Simulation summary

Compound; Space group; Method; Remark; Net moment [μB/atom]
orthorhombic PbTl2Sb; #57; r2SCAN+rVV10; -; 0.00
orthorhombic CoGdGe2; #63; r²SCAN; -; 0.00
trigonal Ti5PtBa6O18; #156; HSEsol; -; 0.00
monoclinic Co2Zr5; #15; revTPSS; -; 0.00
hexagonal Co5Si3; #193; r²SCAN; -; 0.59
cubic antiperovskite Sr3AsN; -; r2SCAN+rVV10; -; 0.00
Al35MoN36; Cm; HSEsol; the magnetic order is undecided; 0.04
hexagonal Fe6MgGe6; #191; r²SCAN; -; 0.00
cubic TlHg3; #221; r²SCAN; -; 0.00
tetragonal ordered Mg0.2Cd0.8S; #119; r2SCAN+rVV10; -; 0.00
trigonal CuRh2; #164; r2SCAN+D4; -; 0.00
monoclinic Ga3YN4; #8; r2SCAN+rVV10; -; 0.00